Simulation summary

With RPBE//rev-vdW-DF2, we obtain for the reaction SiHCl3* → SiHCl2* + Cl* on Ru/Si-terminated CsCl-type RuSi(110) precovered with 3.1 PF3 per nm² (0.97 nm² cell) (remark: the path may rise further; only an estimate, as no saddle converged) a reverse activation barrier from the separately adsorbed products of 0.91 eV and an apparent activation energy relative to the gas-phase reactant of 1.54 eV.

Calculations on interstitial Au in amorphous SiO2 (Fermi level at mid-gap) with PBEsol on r2SCAN geometries (remark: not checked against measurements; a learned potential made the glass) yield a most stable charge state of 1 e.

With optB88-vdW on rev-vdW-DF2 geometries, we obtain for an ordered monolayer of the sulfonic acid C6H6O3S (R-SO3H → RSO3* + H*, R = phenyl, H* on a surface anion) on bare β-Ga2O3(010) (2.91 molecules per nm², 2 per cell) (remark: not checked against measurements; the uncoated surface has a lower, rebuilt form) an average reaction energy per adsorbate (uncoated surface and gas as reference, negative = favourable) of -3.37 eV.

With PBEsol + Kubo-Greenwood, we obtain for the amorphous phase of Ir60Ta15N25 (melt-quenched, atoms at rest) (remark: the same calculation in r2SCAN missed its lab check on glasses; its elements have begun to separate, so it may depend on the cell's size; a learned potential made the glass) a residual resistivity ρ_0 of 173 μΩ cm.

Calculations on Bi on Ge's site next to C on Ge's site in diamond-cubic Ge (Fd-3m) (in its lowest form at each charge) with DD-r2SCAN yield a relaxation volume ΔV_rel of the -1 charge state, Fermi energy at the valence band edge of -3.4 Å³, a relaxation volume ΔV_rel of the -1 charge state, Fermi energy at the conduction band edge of -11.1 Å³, a strain derivative of the defect formation energy, dE_f/dε, for biaxial tension in the (001) plane, q = -1, E_F at the VBM of 20 meV/%, a strain derivative of the defect formation energy for uniaxial stress along [110] (tensile strain positive), charge state -1, E_F at the VBM, minimum over defect orientations of -40 meV/% and a max. dE_f/dε over orientations (uniaxial stress ∥ [110], tensile ε > 0, q = -1, E_F = E_VBM) of 60 meV/%.

With rev-vdW-DF2, we obtain for Rh(acac)3* ⟶ Rh(acac)2* + acac* over Rh(211) at a precoverage of 0.6 CH3 nm⁻² (1.78 nm² cell, acac: acetylacetonate) (remark: DFT didn't follow the whole path) a breaking Rh-O bond distance at the TS of 2.25 angstrom, a transition-state imaginary-mode wavenumber with immobile slab atoms, sign dropped of 99 cm⁻¹, a Bader charge on the adsorbate in the transition state (net) of -0.92 e and a zero-point vibrational energy correction to the forward reaction barrier of -0.12 eV.

Calculations on the reaction Si-CH3 + HBr → Si-Br + CH4 of one molecule with one Si-CH3 bond in amorphous porous organosilicate (SiCOH) with a 2:3 molar ratio of methyl groups to silicon (Si27C18O45H54 structural model) (at one 1.84 Å bond picked as typical, with the attacked Si bonded to 3 O and 1 C, and the leaving C to 3 H and 1 Si at angles of 110°, 111° and 111° to the bond) with PBE0-D3(BJ) on r2SCAN+rVV10 geometries (remark: the same calculation in r2SCAN+rVV10 missed its lab check on reaction energies; the glass is a bond-switching model) yield an energy change on reaction (starting from the free gas and the empty glass, by-product lost to the gas phase, negative if energetically favoured) of -0.95 eV.

With ωB97M-V/SMD//B3LYP-D4, we obtain for aqueous-phase Si–F hydrolysis of Si(OH)3-F by H2O (1 further explicit water, in pure water, associative path) (remark: this method missed its lab check) a gas-phase electronic energy term in the Gibbs free energy barrier ΔG‡ at 25 °C of 48.3 kJ mol⁻¹, a continuum solvation contribution to ΔG‡ at 25 °C of -8.1 kJ mol⁻¹, a zero-point correction to the Gibbs free energy barrier at 25 °C of 12.8 kJ mol⁻¹, a finite-temperature enthalpy correction to the Gibbs free energy barrier (without ZPVE) at 25 °C of -7.1 kJ mol⁻¹ and an activation entropy term −TΔS‡ at 25 °C of 49.6 kJ mol⁻¹.